Al3Sb2As (Cm) | GW (G0W0@r²SCAN) | computed bandgap energy: 1.50 eV
Ga3AlAs3Sb (Amm2) | HSE06 | lowest ω_opt(Γ) (< 0 if imaginary): 53.83 1/cm